DFT (PBEsol) predicts that Mg2LiIr3In2 (P-4m2, No. 115) has a density of states at the Fermi level of 0.251 states/eV per atom.